{"compound": "Nb2Mo3", "space_group": "I4/mmm", "method": "SevenNet-0 (machine-learned potential)", "Voigt–Reuss–Hill shear modulus [GPa]": 36.19, "isotropic Young's modulus in the Voigt–Reuss–Hill (VRH) scheme [GPa]": 103.1, "C11 [GPa]": 282.9, "C12 [GPa]": 211.9, "C13 [GPa]": 195.8, "C33 [GPa]": 268.8}
{"compound": "CaSeO4", "space_group": "I41/amd", "method": "PET-OMAD-S (machine-learned potential)", "Voigt–Reuss–Hill shear modulus [GPa]": 30.50, "isotropic Young's modulus in the Voigt–Reuss–Hill (VRH) scheme [GPa]": 80.05, "C11 [GPa]": 124.0, "C12 [GPa]": 20.52, "C13 [GPa]": 47.34, "C33 [GPa]": 185.3}
{"compound": "PtAg2Zn3", "space_group": "P4/mmm", "method": "PET-MAD-S 1.6 (machine-learned potential)", "Voigt–Reuss–Hill shear modulus [GPa]": 35.82, "isotropic Young's modulus in the Voigt–Reuss–Hill (VRH) scheme [GPa]": 96.19, "C11 [GPa]": 163.3, "C12 [GPa]": 75.11, "C13 [GPa]": 89.47, "C33 [GPa]": 104.2}
{"compound": "ZrVC", "space_group": "P21/m", "method": "PET-OMat-S (machine-learned potential)", "remark": "doubtful: the cell is unstable against strain in DFT", "Voigt–Reuss–Hill shear modulus [GPa]": 84.80, "isotropic Young's modulus in the Voigt–Reuss–Hill (VRH) scheme [GPa]": 209.0, "VRH Poisson's ratio": 0.232, "longitudinal sound velocity vl (polycrystalline) [km s⁻¹]": 6.411, "speed of sound (shear waves, polycrystal) [km s⁻¹]": 3.787, "Debye characteristic temperature from elastic data [K]": 513.0}
{"compound": "In2Bi2Se5", "space_group": "P-3m1", "method": "SevenNet-0+D3(BJ) (machine-learned potential)", "Voigt–Reuss–Hill shear modulus [GPa]": 13.93, "isotropic Young's modulus in the Voigt–Reuss–Hill (VRH) scheme [GPa]": 38.11, "C11 [GPa]": 70.46, "C12 [GPa]": 38.56, "C13 [GPa]": 39.84, "C33 [GPa]": 57.12}
{"compound": "Cu2TeCl6", "space_group": "R-3", "method": "LDA", "Voigt–Reuss–Hill shear modulus [GPa]": 9.04, "isotropic Young's modulus in the Voigt–Reuss–Hill (VRH) scheme [GPa]": 24.05, "C11 [GPa]": 45.98, "C12 [GPa]": 20.79, "C13 [GPa]": 13.88}
{"compound": "Pt4AgCu5", "space_group": "Pmmm", "method": "EAM (force field)", "Voigt–Reuss–Hill shear modulus [GPa]": 46.49, "isotropic Young's modulus in the Voigt–Reuss–Hill (VRH) scheme [GPa]": 126.8, "VRH Poisson's ratio": 0.364, "longitudinal sound velocity vl (polycrystalline) [km s⁻¹]": 3.780, "speed of sound (shear waves, polycrystal) [km s⁻¹]": 1.746, "Debye characteristic temperature from elastic data [K]": 248.2}
{"compound": "NaCa2PO", "space_group": "P4/mmm", "method": "PET-OMAD-S+D3(BJ) (machine-learned potential)", "Voigt–Reuss–Hill shear modulus [GPa]": 54.37, "isotropic Young's modulus in the Voigt–Reuss–Hill (VRH) scheme [GPa]": 129.7, "C11 [GPa]": 161.7, "C12 [GPa]": 37.70, "C13 [GPa]": 20.65, "C33 [GPa]": 153.2}
{"compound": "Ta2NbPt", "space_group": "P4/mmm", "method": "PET-OMat-S (machine-learned potential)", "Voigt–Reuss–Hill shear modulus [GPa]": 56.17, "isotropic Young's modulus in the Voigt–Reuss–Hill (VRH) scheme [GPa]": 154.4, "C11 [GPa]": 277.2, "C12 [GPa]": 162.4, "C13 [GPa]": 179.9, "C33 [GPa]": 244.5}
{"compound": "GaAl6Sb4As3", "space_group": "R3m", "method": "SevenNet-0 (machine-learned potential)", "Voigt–Reuss–Hill shear modulus [GPa]": 20.79, "isotropic Young's modulus in the Voigt–Reuss–Hill (VRH) scheme [GPa]": 55.11, "C11 [GPa]": 81.31, "C12 [GPa]": 38.07, "C13 [GPa]": 35.85, "C33 [GPa]": 92.33}
{"compound": "CsH2P", "space_group": "Cm", "method": "PET-MAD-S 1.6+D3(BJ) (machine-learned potential)", "Voigt–Reuss–Hill shear modulus [GPa]": 15.54, "isotropic Young's modulus in the Voigt–Reuss–Hill (VRH) scheme [GPa]": 33.12, "VRH Poisson's ratio": 0.066, "longitudinal sound velocity vl (polycrystalline) [km s⁻¹]": 3.247, "speed of sound (shear waves, polycrystal) [km s⁻¹]": 2.214, "Debye characteristic temperature from elastic data [K]": 257.5}
{"compound": "Ag2CuAsS4", "space_group": "I-4", "method": "MACE-MPA-0 (machine-learned potential)", "Voigt–Reuss–Hill shear modulus [GPa]": 15.12, "isotropic Young's modulus in the Voigt–Reuss–Hill (VRH) scheme [GPa]": 41.37, "C11 [GPa]": 67.41, "C12 [GPa]": 49.67, "C13 [GPa]": 45.10, "C33 [GPa]": 59.46}
{"compound": "In2SnTeO8", "space_group": "Cmmm", "method": "MACE-MPA-0+D3(BJ) (machine-learned potential)", "Voigt–Reuss–Hill shear modulus [GPa]": 68.00, "isotropic Young's modulus in the Voigt–Reuss–Hill (VRH) scheme [GPa]": 178.9, "VRH Poisson's ratio": 0.315, "longitudinal sound velocity vl (polycrystalline) [km s⁻¹]": 6.183, "speed of sound (shear waves, polycrystal) [km s⁻¹]": 3.212, "Debye characteristic temperature from elastic data [K]": 458.9}
{"compound": "MgCu2SnTeSe3", "space_group": "Cm", "method": "GGA-PBEsol", "Voigt–Reuss–Hill shear modulus [GPa]": 19.57, "isotropic Young's modulus in the Voigt–Reuss–Hill (VRH) scheme [GPa]": 52.69, "VRH Poisson's ratio": 0.346, "longitudinal sound velocity vl (polycrystalline) [km s⁻¹]": 3.969, "speed of sound (shear waves, polycrystal) [km s⁻¹]": 1.925, "Debye characteristic temperature from elastic data [K]": 220.4}
{"compound": "Sr", "space_group": "Im-3m", "method": "PET-OMAD-S (machine-learned potential)", "Voigt–Reuss–Hill shear modulus [GPa]": 8.05, "isotropic Young's modulus in the Voigt–Reuss–Hill (VRH) scheme [GPa]": 19.63, "total energy with respect to the face-centered cubic phase [meV atom⁻¹]": 5.16, "VRH Poisson's ratio": 0.218, "measured": "Sr (Fm-3m): shear modulus = 6.08 GPa, Young's modulus = 15.6 GPa; Sr (fcc, Fm-3m): Poisson's ratio = 0.28 (polycrystal, derived from measured elastic moduli)"}
{"compound": "Tl2SnTe", "space_group": "I-42d", "method": "GGA-PBEsol", "Voigt–Reuss–Hill shear modulus [GPa]": 10.64, "isotropic Young's modulus in the Voigt–Reuss–Hill (VRH) scheme [GPa]": 28.48, "C11 [GPa]": 37.02, "C12 [GPa]": 25.40, "C13 [GPa]": 24.93, "C33 [GPa]": 39.70}
{"compound": "AgTlTe", "space_group": "Pnma", "method": "PET-OMAD-S (machine-learned potential)", "Voigt–Reuss–Hill shear modulus [GPa]": 10.04, "isotropic Young's modulus in the Voigt–Reuss–Hill (VRH) scheme [GPa]": 27.93, "VRH Poisson's ratio": 0.391, "longitudinal sound velocity vl (polycrystalline) [km s⁻¹]": 2.492, "speed of sound (shear waves, polycrystal) [km s⁻¹]": 1.053, "Debye characteristic temperature from elastic data [K]": 118.3}
{"compound": "Al4P3As", "space_group": "Amm2", "method": "GFN1-xTB (tight binding)", "Voigt–Reuss–Hill shear modulus [GPa]": 35.64, "isotropic Young's modulus in the Voigt–Reuss–Hill (VRH) scheme [GPa]": 91.36, "VRH Poisson's ratio": 0.282, "HV (empirical estimate) [GPa]": 5.382, "longitudinal sound velocity vl (polycrystalline) [km s⁻¹]": 6.625, "speed of sound (shear waves, polycrystal) [km s⁻¹]": 3.652}
{"compound": "CuGaSi2O6", "space_group": "R32", "method": "SevenNet-0 (machine-learned potential)", "Voigt–Reuss–Hill shear modulus [GPa]": 43.14, "isotropic Young's modulus in the Voigt–Reuss–Hill (VRH) scheme [GPa]": 121.3, "C11 [GPa]": 312.2, "C12 [GPa]": 256.2, "C13 [GPa]": 118.7, "C33 [GPa]": 342.6}
{"compound": "CrCo4", "space_group": "I4/m", "method": "MEAM (force field)", "Voigt–Reuss–Hill shear modulus [GPa]": 65.09, "isotropic Young's modulus in the Voigt–Reuss–Hill (VRH) scheme [GPa]": 175.6, "C11 [GPa]": 270.3, "C12 [GPa]": 158.2, "C13 [GPa]": 154.2, "C33 [GPa]": 263.9}
{"compound": "B2NP", "space_group": "P3m1", "method": "WC", "Voigt–Reuss–Hill shear modulus [GPa]": 190.9, "isotropic Young's modulus in the Voigt–Reuss–Hill (VRH) scheme [GPa]": 443.6, "C11 [GPa]": 460.2, "C12 [GPa]": 87.16, "C13 [GPa]": 58.10}
{"compound": "VCu2", "space_group": "Cmcm", "method": "MACE-MPA-0 (machine-learned potential)", "Voigt–Reuss–Hill shear modulus [GPa]": 49.77, "isotropic Young's modulus in the Voigt–Reuss–Hill (VRH) scheme [GPa]": 133.4, "highest phonon frequency at q = 0 for the cell used in the calculation [cm-1]": 225.1, "VRH Poisson's ratio": 0.341, "longitudinal sound velocity vl (polycrystalline) [km s⁻¹]": 5.111, "speed of sound (shear waves, polycrystal) [km s⁻¹]": 2.513}
{"compound": "AgCu4Sn", "space_group": "F-43m", "method": "PET-MAD-S 1.6 (machine-learned potential)", "Voigt–Reuss–Hill shear modulus [GPa]": 40.76, "isotropic Young's modulus in the Voigt–Reuss–Hill (VRH) scheme [GPa]": 109.2, "C11 [GPa]": 157.7, "C12 [GPa]": 90.99, "C44 [GPa]": 46.62, "VRH Poisson's ratio": 0.339}
{"compound": "ordered AlAs0.25Sb0.75", "space_group": "P3m1", "method": "GGA-PBEsol", "Voigt–Reuss–Hill shear modulus [GPa]": 29.57, "isotropic Young's modulus in the Voigt–Reuss–Hill (VRH) scheme [GPa]": 75.62, "C11 [GPa]": 99.92, "C12 [GPa]": 38.56, "C13 [GPa]": 29.37}
{"compound": "InGaAlBAsN3", "space_group": "P1", "method": "r²SCAN", "Voigt–Reuss–Hill shear modulus [GPa]": 80.97, "isotropic Young's modulus in the Voigt–Reuss–Hill (VRH) scheme [GPa]": 207.0, "highest phonon frequency at q = 0 for the cell used in the calculation [cm-1]": 797.6, "mixing energy relative to InGaAlBAs4 and InGaAlBN4 in the I-4 structure [meV atom⁻¹]": 230.8, "VRH Poisson's ratio": 0.278, "longitudinal sound velocity vl (polycrystalline) [km s⁻¹]": 6.882}
{"compound": "LaPt4Ag", "space_group": "F-43m", "method": "PET-MAD-S 1.6 (machine-learned potential)", "Voigt–Reuss–Hill shear modulus [GPa]": 53.99, "isotropic Young's modulus in the Voigt–Reuss–Hill (VRH) scheme [GPa]": 144.2, "C11 [GPa]": 200.6, "C12 [GPa]": 119.4, "C44 [GPa]": 65.32, "VRH Poisson's ratio": 0.336}
{"compound": "Ba4PdPt3Te4", "space_group": "C2", "method": "r²SCAN", "Voigt–Reuss–Hill shear modulus [GPa]": 25.04, "isotropic Young's modulus in the Voigt–Reuss–Hill (VRH) scheme [GPa]": 66.30, "highest phonon frequency at q = 0 for the cell used in the calculation [cm-1]": 162.3, "mixing energy relative to BaPdTe and BaPtTe in the I41md structure [meV atom⁻¹]": 1.008, "VRH Poisson's ratio": 0.324, "longitudinal sound velocity vl (polycrystalline) [km s⁻¹]": 3.408}
{"compound": "NaAlPb2O6", "space_group": "R3", "method": "MACE-MPA-0 (machine-learned potential)", "Voigt–Reuss–Hill shear modulus [GPa]": 56.41, "isotropic Young's modulus in the Voigt–Reuss–Hill (VRH) scheme [GPa]": 142.5, "C11 [GPa]": 189.5, "C12 [GPa]": 80.43, "C13 [GPa]": 50.47, "C33 [GPa]": 168.2}
{"compound": "Cu2TlAlSe4", "space_group": "I-4", "method": "SevenNet-l3i5 (machine-learned potential)", "Voigt–Reuss–Hill shear modulus [GPa]": 17.55, "isotropic Young's modulus in the Voigt–Reuss–Hill (VRH) scheme [GPa]": 47.75, "C11 [GPa]": 71.73, "C12 [GPa]": 48.73, "C13 [GPa]": 49.66, "C33 [GPa]": 75.13}
{"compound": "ordered In0.5Ga0.5VO4", "space_group": "C2/m", "method": "GGA-PBEsol", "Voigt–Reuss–Hill shear modulus [GPa]": 49.89, "isotropic Young's modulus in the Voigt–Reuss–Hill (VRH) scheme [GPa]": 126.8, "VRH Poisson's ratio": 0.271, "longitudinal sound velocity vl (polycrystalline) [km s⁻¹]": 5.882, "speed of sound (shear waves, polycrystal) [km s⁻¹]": 3.297}
{"compound": "NbNiCuAl", "space_group": "P63mc", "method": "PET-OMat-S (machine-learned potential)", "Voigt–Reuss–Hill shear modulus [GPa]": 74.42, "isotropic Young's modulus in the Voigt–Reuss–Hill (VRH) scheme [GPa]": 192.9, "C11 [GPa]": 251.5, "C12 [GPa]": 115.3, "C13 [GPa]": 99.03, "C33 [GPa]": 289.5}
{"compound": "PdAuCu2", "space_group": "R3m", "method": "PET-OMat-S (machine-learned potential)", "Voigt–Reuss–Hill shear modulus [GPa]": 40.26, "isotropic Young's modulus in the Voigt–Reuss–Hill (VRH) scheme [GPa]": 110.6, "C11 [GPa]": 212.8, "C12 [GPa]": 120.3, "C13 [GPa]": 105.5, "C33 [GPa]": 220.5}